We ran LAK on r2SCAN geometries on an H atom (neighbours Ga at 1.62 Å (which has 3 O), In at 2.29 Å (5 O); nearest O at 2.75 and 2.79 Å) at an O vacancy holding two H (charge +2; as one H on metal and a hydroxyl; the missing O was bonded to 2 In and 1 Ga; nearest metals Ga at 1.8 Å, In at 2.3 Å, In at 2.4 Å, Ga at 3.2 Å and In at 3.4 Å) in amorphous InGaZnO4 of low density (5.24 g/cm³) (remark: such values missed their lab check, which had only other elements; a learned potential made the glass) and found that its quadrupole coupling C_Q of ²H is 0.068 MHz and its field-gradient asymmetry η is 0.06.
When S at the O position in α-alumina [R-3c, rhombohedral] (net spin 0 μB at charge +2 and 1 μB at charge +1) is calculated with hybrid DFT (HSE06) (remark: one charge is never the lowest (negative U); a lower electronic state was found; such energies were too low in their lab check), the vertical emission energy if radiative (electron capture at charge +2) is 2.82 eV and the vertical photoionization energy (hole release from charge +2) is 5.30 eV.
When P on O's site in bixbyite In2O3 [Ia-3] (charge +1, P relaxed off the site, no free-carrier scattering, 1e20 defects/cm³) is calculated with r2SCAN + T-matrix and Boltzmann transport (remark: this method missed its lab check on dopants that give free carriers; the defect's scattering is probably a little low), the mean phonon-defect scattering rate from the force-constant change alone (0.5 THz) is 0.14 ns⁻¹, the mean phonon-defect scattering rate from the force-constant change alone (1 THz) is 2.4 ns⁻¹, the mean phonon-defect scattering rate from the force-constant change alone (1.5 THz) is 16 ns⁻¹, the mean phonon-defect scattering rate from the force-constant change alone (2 THz) is 64 ns⁻¹, the mean phonon-defect scattering rate from the force-constant change alone (3 THz) is 100 ns⁻¹ and the mean phonon-defect scattering rate from the force-constant change alone (4 THz) is 92 ns⁻¹.
When the reaction 1/2 S2(g) → S(surface) on initially unpassivated nickel (111) surface with sulfur adsorbed to an areal density of 9.6 atoms/nm² (0.62 nm² cell) is calculated with r2SCAN+rVV10 (remark: this method missed its lab check; a rebuilt layer, which a real surface needn't reach; its electronic state is in doubt), the mean reaction energy (from zero up to this coverage) is -2.29 eV and the mean reaction energy (from 6.4 per nm² up to this coverage) is -1.33 eV.
We ran DFT (r2SCAN) on an O atom (bonded to 1 In and 3 Zn; 2.72 Å from the defect) at interstitial H (charge -1; as a hydroxyl; nearest metals Zn at 2.4 Å, Zn at 2.5 Å, Zn at 2.6 Å, Zn at 2.6 Å and Zn at 2.7 Å) in non-crystalline In-Zn oxide of metal composition In:Zn = 1:3 (remark: such values missed their lab check; a learned potential made the glass; it may ionize in a larger cell; metals trap two of the electrons, and in HSE06 such forms are almost never as stable as charge +1) and found that its quadrupole coupling C_Q of ¹⁷O is -2.54 MHz and its field-gradient asymmetry η is 0.21.
When a Zn atom (bonded to 4 O; 3.14 Å from the defect) at interstitial H (charge -1; as H on metal; nearest metals Zn at 1.6 Å, Zn at 1.7 Å, Zn at 2.4 Å, Zn at 2.6 Å and Zn at 3.1 Å) in non-crystalline In-Zn oxide of metal composition In:Zn = 1:5 is calculated with HSE06 on r2SCAN geometries (remark: such values missed their lab check; a learned potential made the glass; usually not the lowest form at this charge), the quadrupole coupling C_Q of ⁶⁷Zn is 12.3 MHz.
When the gas-phase dissociative ionization e⁻ + SiHMe3 → SiHMe2 + CH3⁺ + 2 e⁻ is calculated with B2GP-PLYP-D3(BJ)//ωB97X-D3(BJ) (remark: not checked against measurements), the thermochemical threshold energy at 0 K is 13.56 eV.
When the loss of one O atom from adsorbed MoOBr2 to the Mo(321) surface, leaving MoBr2* and O* is calculated with harmonic transition-state theory on optB88-vdW//rev-vdW-DF2 (remark: the same calculation in rev-vdW-DF2 missed its lab check on barriers; further bonds break past the saddle), the log10 of the backward rate constant in s⁻¹ (300 °C, per site at unit coverages) is 5.6.
When gaseous FeBr (name: iron monobromide) is calculated with binary-encounter-Bethe (BEB) theory on Hartree-Fock orbitals with an ωB97M-V threshold (remark: not checked against measurements; Hartree-Fock's electronic state may differ from DFT's; a ground state's spin is unsure), the peak total electron-impact ionization cross section is 8.00 Å² and the electron energy at the peak of the ionization cross section is 58 eV.
When Ca(HO2)(H2O)6⁺ (aq) (distorted dodecahedral, singlet, ligand bound by 1 O and 1 OH, protonated at coordinated O; ligand, in any protonation state: peroxide) is calculated with B3LYP-D4/C-PCM with no outer waters, the highest harmonic wavenumber is 3854 cm-1.
When an In atom (bonded to 6 O at 2.09 to 2.48 Å; 3.6 Å into the amorphous InGaZn4O7 from the interface) in a stack of all-amorphous Al2O3-on-InGaZn4O7 stack is calculated with hybrid DFT (HSE06) (remark: one small model of the interface), the intrinsic-atomic-orbital (IAO) charge of In (ground state) is 1.13 e.
When an In atom (bonded to 6 O; 3.99 Å from the defect) at an O vacancy holding one H (charge +1; as H on metal; the missing O was bonded to 2 In, 1 Ga and 1 Zn; nearest metals In at 2.0 Å, In at 2.2 Å, Zn at 2.5 Å, Ga at 2.8 Å and Zn at 3.6 Å) in amorphous InGaZnO_x (In/Ga/Zn molar ratio 5/1/3) is calculated with HSE06 on r2SCAN geometries (remark: such values missed their lab check, which had only other elements; a learned potential made the glass; the structure isn't a minimum in HSE06), the quadrupole coupling C_Q of ¹¹⁵In is -182 MHz.
When the reaction SiH4(g) → SiH3* + H* (dissociative adsorption; SiH3 goes to the N atom and H to the Al atom) at two bonded surface atoms (bare Al and bare N) on clean AlN(10-10) (1.23 nm² cell) is calculated with transition-state theory on r2SCAN+rVV10 (remark: this method missed its lab check on barriers), the log10 of the rate of crossing the barrier in s⁻¹ (from the gas at 1 Torr, per free site, 1100 °C) is 4.2, the log10 of the rate of crossing the barrier in s⁻¹ (from the gas at 1 Torr, per free site, 1350 °C) is 4.1, the log10 of the rate of crossing the barrier in s⁻¹ (from the gas at 1 Torr, per free site, 1600 °C) is 4.0, the log10 of the rate constant of crossing the barrier in s⁻¹ (from the adsorbed state, 1100 °C) is 11.7 and the log10 of the rate constant of crossing the barrier in s⁻¹ (from the adsorbed state, 1350 °C) is 11.7.
We ran DFT (r2SCAN) on a complex of a substitutional C atom and a substitutional N atom in germanium (at the measured lattice, charge -1) (remark: such values missed their lab check; one k-point can split like atoms by about 0.3 eV) and found that its initial-state Ge 2p binding-energy shift from the perfect crystal (mean over 3 atoms 2.8 Å from the defect's centre) is 0.29 eV, its initial-state Ge 2p binding-energy shift from the perfect crystal (mean over 3 atoms 2.9 Å from the defect's centre) is -0.26 eV, its initial-state Ge 2p binding-energy shift from the perfect crystal (mean over 2 atoms 4.0 Å from the defect's centre) is -0.17 eV, its initial-state Ge 2p binding-energy shift from the perfect crystal (mean over 3 atoms 5.0 Å from the defect's centre) is -0.25 eV, its initial-state Ge 2p binding-energy shift from the perfect crystal (mean over 3 atoms 5.1 Å from the defect's centre) is -0.39 eV and its initial-state Ge 2p binding-energy shift from the perfect crystal (mean over 2 atoms 5.9 Å from the defect's centre) is -0.28 eV.
When cluster of 5 Sb atoms on W(110) (lowest form found, unreacted with the surface) is calculated with r2SCAN+rVV10 (remark: this method missed its lab check; a larger cell may hold a lower, longer shape), the energy to detach one atom as an isolated adatom is -0.18 eV.
We ran ωB97M-V/SMD//B3LYP-D4 on Sn–O bond cleavage in Sn(CH3)(OH)2-OSn(OH)2CH3 (tin-oxo photoresist cluster model) by H2SO4 in aqueous solution (3 further explicit waters, etchant at 1 mol/L, its parts already together, a path on which the metal first binds the new group) (remark: this method missed its lab check; the metal has fewer neighbors than in many solids, so may react far more easily than its film; the metal may hold too few waters; ωB97M-V's barriers on metals are below measured ones; forms with a further bridge, which can be much lower, were left out) and found that its gas-phase electronic part of the Gibbs energy barrier at 25 °C is 71.8 kJ/mol, its continuum solvation part of the Gibbs energy barrier at 25 °C is -40.0 kJ/mol, its zero-point part of the Gibbs energy barrier at 25 °C is -3.3 kJ/mol, its thermal enthalpy part of the Gibbs energy barrier at 25 °C is -2.5 kJ/mol and its entropic (-TΔS) part of the Gibbs energy barrier at 25 °C is 4.6 kJ/mol.
We ran DFT (PBEsol) on barium palladium arsenide (BaPdAs2) [Cmcm, orthorhombic] (r2SCAN structure, axes c < a < b) and found that its mean Fermi velocity is 6.70 ×10⁵ m/s.
We ran optB88-vdW//r2SCAN+rVV10 on the reaction H2 → H* + H* on Cu (111), bare (0.88 nm² cell) (remark: not checked against measurements) and found that its reaction energy (from the separated reactants to the adsorbed products, with the surface annealed) is -0.28 eV.
When one Ti atom on free-standing monolayer 1H-WSe2 with a vacancy of one W and three of its Se neighbours (cut from the upper face) is calculated with r2SCAN+rVV10 (remark: this method missed its lab check), the binding energy (at its deepest site, against the free atom, positive if bound) is 6.61 eV, the energy relative to the free atom (at the transition state for passing through) is -6.50 eV, the energy relative to bulk Ti (at its deepest site) is -1.73 eV, the energy relative to bulk Ti (at the transition state for passing through) is -1.62 eV, the energy relative to an adatom on the pristine sheet (at its deepest site) is -5.06 eV and the energy relative to an adatom on the pristine sheet (at the transition state for passing through) is -4.96 eV.
We ran HSE06 (relaxed in HSE06) on interstitial O in amorphous In-Ga oxide (In:Ga = 2:1) (at a site where it rests at charge 0 as a peroxide ion, with O bonded to Ga at 1.96 Å, Ga at 2.23 Å, and O bonded to Ga at 1.96 Å, In at 2.28 Å) (remark: a learned potential made the glass; not checked against measurements, and a related check on crystals missed; one site in one model) and found that its transition level below conduction band (0/-1) is 0.51 eV, its transition level below conduction band (-1/-2) is 1.03 eV, its transition level above valence band (0/-2) is 1.71 eV, its transition level above valence band (0/-1) is 1.97 eV and its transition level above valence band (-1/-2) is 1.45 eV.
We ran r2SCAN+rVV10 on rescaled r2SCAN geometries on one C atom captured by the Ti monovacancy in dititanium nitride [P42/mnm, tetragonal] (C next to 6 Ti and 1 N, including the vacancy's formation, C taken from CH4 with release of H2, removed Ti referred to the pure element) (remark: not checked against measurements) and found that its solution energy (without zero-point energy) is 4.46 eV and its solution energy (with zero-point energy from r2SCAN) is 3.90 eV.
When P at the Si position in 3C-silicon carbide [F-43m, cubic] (in its lowest form at each charge) is calculated with DD-r2SCAN (remark: not checked against measurements), the isotropic principal value of the elastic dipole (positive if it expands the crystal) (charge +1, Fermi level at the valence band top) is -3.8 eV.
We ran rev-vdW-DF2 on S in place of one Pt atom in the top plane of the Pt(111) surface (S relaxes off the site) (remark: this method missed its lab check on pure metals; metastable, as the impurity lies lower away from the site) and found that its substitution energy (S taken from gaseous H2S minus H2, Pt returned to solid Pt) is -0.51 eV and its segregation energy (from the like site 4.6 Å deep, negative if this site is favored) is -1.31 eV.
When a single gas-phase pair of neutral Br and W atoms (lowest electronic state found, spin-unrestricted) is calculated with scalar-relativistic r2SCAN, the expectation value of S² (1.4 Å apart) is 0.76, the expectation value of S² (1.5 Å apart) is 0.76, the expectation value of S² (1.6 Å apart) is 3.77, the expectation value of S² (1.8 Å apart) is 8.76, the expectation value of S² (2 Å apart) is 8.76 and the expectation value of S² (2.2 Å apart) is 8.77.
We ran r2SCAN+rVV10 on the reaction HfCl4 → HfCl3* + Cl* at a full inhibitor layer of benzenethiol (bound by PhSH → C6H5* + S* + ½ H2; 1.9 per nm²), less one molecule per cell, on Ru (0001), bare (1.57 nm² cell) and found that its Bader charge of the reacting Hf atom at the transition state is 2.09 e and its Bader charge of the reacting Cl atom at the transition state is -0.52 e.
We ran HSE06 ΔSCF on r2SCAN+rVV10 geometries on a Mo atom (bonded to 4 N) of gaseous tetrakis(dimethylamido)molybdenum (Mo(NMe2)4) (isolated molecule) (remark: its lab check passed, but lacked some of these elements; its calibration, in a metal, may not carry over; less sure for a transition metal in a compound) and found that its core-level Mo 3d5/2 binding energy (from the vacuum level, calibrated to one measured line) is 234.02 eV.
We ran B2GP-PLYP-D3(BJ)//ωB97X-D3(BJ) on the gas-phase ion-pair formation e⁻ + SiCpMe → SiCp⁺ + CH3⁻ + e⁻ (remark: not checked against measurements) and found that its thermochemical threshold energy at 0 K is 7.89 eV.
When gaseous Sn(allyl)Cl3 (name: (allyl)trichlorotin) is calculated with B2GP-PLYP-D3(BJ)//ωB97X-D3(BJ) (remark: not checked against measurements), the vertical ionization energy is 9.71 eV, the adiabatic ionization energy (the cation is rearranged) is 9.05 eV, the vertical electron affinity is 0.52 eV and the adiabatic electron affinity (the anion is in loosely held pieces) is 2.03 eV.
We ran transition-state theory on HSE06-D3(BJ)//r2SCAN+rVV10 with a CCSD(T) cluster correction on the reaction SiCl2(g) + Cl* → SiCl3* (insertion in a surface bond) at a surface Si atom on chlorine-covered silicon (111) surface (1.15 nm² cell) (remark: not checked against measurements) and found that its log10 of the rate of crossing the barrier in s⁻¹ (from the gas at 1 Torr, per free site, 400 °C) is -5.9, its log10 of the rate of crossing the barrier in s⁻¹ (from the gas at 1 Torr, per free site, 600 °C) is -4.3, its log10 of the rate of crossing the barrier in s⁻¹ (from the gas at 1 Torr, per free site, 800 °C) is -3.3, its log10 of the rate of crossing the barrier in s⁻¹ (from the gas at 1 Torr, per free site, 1000 °C) is -2.6, its log10 of the rate constant of crossing the barrier in s⁻¹ (from the adsorbed state, 400 °C) is 2.5 and its log10 of the rate constant of crossing the barrier in s⁻¹ (from the adsorbed state, 600 °C) is 4.4.
We ran r2SCAN-D4/SMD//B3LYP-D4 with no outer waters on the aqueous conversion of [As(C4H3O6)(OH)3]⁻ (octahedral, singlet, ligand bound by 2 alcohol O and 1 carboxyl O, protonated at carboxyl O) to [As(C4H4O6)(OH)4]⁻ (octahedral, singlet, ligand bound by 2 alcohol O, protonated at carboxyl O ×2) (balanced by liquid water; ligand, in any protonation state: L-tartrate) (remark: not checked against measurements) and found that its standard Gibbs energy change at 25 °C is 10.2 kJ/mol.
When one Ar atom in a-Al3O3N (at one cell's lowest site, centred 2.14 Å from the nearest atom of the undisturbed glass, closest contact Ar to O 2.50 Å) is calculated with PBE0-D3(BJ) on r2SCAN+rVV10 geometries (remark: not checked against measurements; a learned potential made the glass), the solution energy (from the free gas, negative if bound) is 1.93 eV.
We ran transition-state theory on optB88-vdW//r2SCAN+rVV10 on the reaction MoOCl4 → MoOCl3* + Cl* at a full inhibitor layer of aniline (bound by aniline → C6H6N* + ½ H2; 4.5 per nm²), less one molecule per cell, on clean (100)-oriented TiN surface (1.78 nm² cell, gas at 10 Pa) (remark: not checked against measurements; with estimated vibrations) and found that its Arrhenius activation energy of the reaction from the adsorbed state (400 °C) is 0.72 eV, its log10 of the rate constant of the reaction from the adsorbed state in s⁻¹ (400 °C) is 7.8, its log10 of the reverse rate constant in s⁻¹ (400 °C) is 11.5 and its log10 of the forward rate per site in s⁻¹, ignoring the reverse reaction (400 °C) is 4.1.